Compound & Symmetry & System & Theory & Remark & Electron affinity χ [eV] & experimental value \\
\hline
c-Si & - & (111)-oriented surface, hydrogen-terminated film, 6.3 Å thick & HSE06 hybrid DFT & - & 3.25 & - \\
rutile GeO2 & P42/mnm & (100) surface, 4.5 Å film & WC & - & 6.16 & - \\
Mg4CdS5 & I-4m2 & (100)-oriented surface, 8.1 Å thin film & HSE06 hybrid DFT & - & 3.13 & - \\
LiPS3 & C2/m & (110)-oriented surface, 5.6 Å thin film & DFT (PBE) & - & 4.34 & - \\
Cs2ZrI6 & Fm-3m & (111)-oriented surface, 6.7 Å thin film & DFT (PBE) & - & 3.61 & - \\
orthorhombic ZnSiN2 & Pna21 & (010) surface, 9.5 Å film & HSE06 hybrid DFT & - & 3.15 & - \\
KSnAs & - & slab cut parallel to the (10-10) plane, ~7 Å thick & DFT (PBEsol) & - & 2.78 & - \\
HfGeO4 & Cmmm & (100)-oriented surface, 6.5 Å thin film & DFT (PBEsol) & - & 6.29 & - \\
wurtzite ZnO & P63mc & (10-10) surface, 5.6 Å film & DFT-LDA & - & 4.94 & electron affinity = 4.6 eV (single crystal, (10-10) face, sputtered and annealed, extrapolated to time zero after annealing, ARUPS) \\
CdCl2 & R-3m & sheet, 1 layer & HSE06 hybrid DFT & - & 3.73 & - \\
In3AlGaAs5 & Cm & (010)-oriented surface, 8.4 Å thin film & DFT (PBE) & - & 3.94 & - \\
MgCl2 & - & sheet & rev-vdW-DF2 & - & 2.96 & - \\
chalcopyrite BeSnAs2 & - & (110)-oriented surface, 4.0 Å thin film & r2SCAN meta-GGA & - & 4.33 & - \\
SnSiGe2 & P63mc & (10-10)-oriented surface, hydrogen-terminated film, 14.3 Å thick & BLYP & - & 3.78 & - \\
Ba3P4 & Fdd2 & (010)-oriented surface, 13.8 Å thin film & HSE06@PBE & - & 2.07 & - \\
stranskiite (CuZn2As2O8) & - & (001)-oriented surface, 18.8 Å thin film & DFT (PBEsol) & - & 6.43 & - \\
CdBiO2Cl & P21/m & sheet, 1 layer & DFT-LDA & - & 4.08 & - \\
Ge2SeTe & P21/m & 2D sheet, 2 ML & HSE06@PBE & - & 3.28 & - \\
Pb2SSe & R-3m & (11-20)-oriented surface, 8.5 Å thin film & r2SCAN meta-GGA & - & 3.34 & - \\
MnCdPI & P3m1 & (11-20) surface, 7.8 Å film & DFT (PBE) & doubtful: the cells may differ in a second way, such as a distortion that only some of them made, so their differences needn't come from the stated change & 4.70 & - \\
Mo3S5Se & Cm & 2D sheet, 1 ML & PBE+D3(BJ) & doubtful & 4.17 & - \\
Ge2PBr & - & 2D sheet, +2% in-plane biaxial strain & DFT (PBEsol) & - & 4.51 & - \\
α-quartz SiO2 & P3121 & (0001)-oriented surface, 7.4 Å thin film & DFT (PBE) & - & 4.97 & SiO2 (phase not stated): electron affinity = 0.9 eV \\
SiC & C2/m & (100) surface, 10.0 Å film & r2SCAN meta-GGA & - & 3.38 & SiC (6H, P63mc): electron affinity = 3.7 eV (300 K) \\
PbSe & Cmcm & 2D sheet, 3 ML & DFT-LDA & - & 3.86 & PbSe (Fm-3m): electron affinity = 4.2 eV \\
W2CrMoO12 & Cm & sheet, 2 layers & r2SCAN+rVV10 & doubtful & 6.91 & - \\
wulfenite (PbMoO4) & I41/a & (001) surface, 12.0 Å film & r2SCAN+rVV10 & - & 4.39 & - \\
MgZnO2 & Cm & (010)-oriented surface, 6.5 Å thin film & DFT (PBEsol) & - & 3.62 & - \\
roquesite (CuInS2) & - & (110)-oriented surface, 3.9 Å thin film & DFT-LDA & - & 4.21 & CuInS2 (chalcopyrite, I-42d): electron affinity = 4.04 eV \\
TlVO3 & Pbcm & (010)-oriented surface, 11.0 Å thin film & DFT (PBEsol) & - & 4.15 & - \\
SnGeO4 & Cmmm & (010)-oriented surface, 10.0 Å thin film & r2SCAN+rVV10 & - & 6.33 & - \\
rutile ZnF2 & P42/mnm & (001)-oriented surface, 7.8 Å thin film & DFT-LDA & - & 3.56 & - \\